r2SCAN run on NaAg4Cl5 (space group I4/mmm, tetragonal), (100) surface, 5.8 Å slab (remark: doubtful: the cells may differ in a second way, such as a distortion that only some of them made, so their differences needn't come from the stated change) finished: surface energy γ = 0.42 J m-2
LDA run on chalcopyrite cadmium germanium arsenide (space group I-42d, tetragonal) finished: cell volume per atom = 24.5 A^3/atom